{"formula": "MgZnO2", "sg": "Cmmm", "case": "at 4.5 GPa", "xc": "PET-MAD-S 1.6 (machine-learned potential)", "lattice thermal conductivity (κxx + κyy + κzz)/3 at room temperature [W/m·K]": 24.59, "isotropic average of the lattice thermal conductivity tensor at room temperature in the absence of isotopic disorder [W/m·K]": 26.20}